Computed values

* third intermediate in the aqueous cleavage of the Ge-N bond of GeF3-NH2 (a cluster model of the oxidised surface of a nitride of Ge) by HF2⁻, 3 further explicit waters, etchant at 1 mol/L, associative path; at this point: adduct: B3LYP-D4/C-PCM length of the Ge–N bond to the leaving group 1.942 Å, new Ge–O bond length 1.773 Å, entering group–reaction centre–leaving group bond angle 120 deg